## HgCu₃S₄ (space group #6), pressure: 4.5 GPa
PBEsol results
density of states N(E) averaged over approximately EF ± 0.2 eV: 0.643 states/eV per atom